rhombohedral AlGaP2 (R3m) | PET-OMAD-S (machine-learned potential) | ΔE relative to the P-4m2 configuration: -1.232 meV atom⁻¹